{"compound": "bare Au(111) substrate", "system": "ordered monolayer of the thiol C11H24OS (R-SH → RS* + ½ H2, R = 11-hydroxyundecyl), 5.49 molecules per nm², 2 per cell", "method": "rev-vdW-DF2", "remark": "without the metal adatoms that real thiolates bind; without the herringbone reconstruction", "number of gauche defects in the tails [per cell]": 0, "average number of molecule–surface bonds [per molecule]": 2, "mean bond length between adsorbate S and surface Au [angstrom]": 2.50}